| crystal | symmetry | functional | formation energy per atom [eV atom⁻¹] |
|---|---|---|---|
| CoPt₇N₁₆ | No. 148 | r²SCANh | 0.37 |
| Cs2HgPtBr6 | I4/mmm | r²SCAN+rVV10 | -1.12 |
| Cu8Si | I4/mmm | revTPSS | -0.07 |
| ScHf7O16 | Fm-3m | r²SCAN0 | -3.65 |
| NaGaP | C2/m | r²SCAN+rVV10 | -0.39 |
| AlSiP₃ | No. 62 | r²SCAN+rVV10 | -0.39 |
| V₂Mo₂O₁₁ | No. 166 | r2SCAN | -2.15 |
| Mg₈Ga₁₅AlSi₈As₃₂ | No. 82 | r²SCANh | -0.45 |
| MnCo₃Si₄ | No. 146 | r2SCAN | -0.41 |
| Mg₂Ga₂SeS₄ | No. 164 | r²SCAN+rVV10 | -1.16 |
| TlBa16Al31O64 | P1 | r2SCAN | -3.26 |
| Sr2ZnAl | Amm2 | r2SCAN | -0.20 |